tetragonal Rh3CoAl4 in P4/mmm
functional: r²SCAN
density of states within about 0.4 eV of the Fermi level: 0.246 states/eV per atom
spin polarisation near the Fermi level: 24.84 %
largest spin moment on one atom: 0.666 μB

monoclinic KSnFBr2 in P21/m, neutral Br vacancy defect (5-fold site), 30 atoms per supercell
functional: r²SCAN
net spin moment of the cell: 1 μB
largest spin moment on one atom: 0.085 μB

Y2Pt2Sn in P4/mbm, (100) surface, 7.6 Å film
functional: N12
work function: 3.09 eV

Pb2SnS2Te in P-3m1
functional: PET-MAD-S 1.6 (machine-learned potential)
volume: 28.7 Å³/atom

perovskite YGaO3, Ti substitutional on Y, 1/8 substitution
functional: RS-DDH
calculated widest gap near the Fermi level: 3.798 eV
calculated gap between filled and empty levels: 3.798 eV
net spin moment of the cell: 1 μB
largest spin moment on one atom: 0.821 μB

orthorhombic Ti3Ta in Imm2
functional: r2SCAN+D3(BJ)-ATM+SOC
calculated band gap: 0.00 eV
expt.: Ti3Ta (phase not stated): band gap 0 eV (a metal, no gap)

tetragonal Pd9CuSn2 in P4/mmm, Al substitutional on Sn, 1/4 substitution
functional: HSE
density of states within about 0.4 eV of the Fermi level: 0.523 states/eV per atom

Hg4N2ICl in P63/mmc
functional: PET-OMat-S (machine-learned potential)
shear modulus (Hill average): 15.42 GPa
Young's modulus (Hill average): 41.63 GPa
elastic constant C11: 64.19 GPa
elastic constant C12: 31.23 GPa
elastic constant C13: 35.27 GPa
elastic constant C33: 90.06 GPa